{"formula": "Ge atom occupying an Ru site in amorphous Ru₈₀P₂₀", "case": "sample mean, one value per site", "xc": "RPBE on r2SCAN geometries", "remark": "not checked against measurements; a learned potential made the glass", "E_sub with μ_Ge and μ_Ru set to the bulk elements [eV]": -0.38}